Simulation summary

HSE06 with independent particles, at long wavelengths gives stannite Cu2ZnSiTe4 in I-42m a HSE06 independent-particle birefringence in the long-wavelength limit of 0.090 and an independent-particle refractive index n(λ → ∞) from the HSE06 band structure of 2.96.

r2SCAN+DMFT at 600 K with J = 1.2 eV and a fixed double counting predicts that FeIr₃ in Pm3̄m, cubic (j: 1.2, double counting: fixed, bands: r2scan, kelvin: 600) has a relative change in ρ at one-tenth of the assumed scattering rate of 38 %, a paramagnetic PF (DMFT, 600 K) of 0.0 μW/(cm K²) and a paramagnetic DMFT electronic thermal conductivity at 600 K of 47.5 W/mK.

r²SCAN predicts that TiOF in P4/mmm, tetragonal has a bulk modulus B of 202 GPa.

r²SCAN predicts that ordered InAs₀.₂₅P₀.₇₅ in Amm2, orthorhombic has a κ_lat along the a axis at 300 K from the phonon Boltzmann equation in r2SCAN of 37.71 W/mK, a lattice thermal conductivity along the b axis at 300 K (BTE, r2SCAN) of 32.86 W/mK, a c-axis κ_lat at 300 K from first-principles Boltzmann transport (r²SCAN) of 35.25 W/mK, a phonon mean free path at 50% cumulative lattice thermal conductivity at 300 K (BTE, r2SCAN) of 626.5 nm, a direction-averaged phonon thermal conductivity of the isotopically pure crystal at 300 K from the Boltzmann transport equation with r2SCAN of 35.39 W/mK and a four-phonon contribution to the total scattering rate of heat-carrying phonons at 300 K (BTE, r2SCAN) of 27.7 %.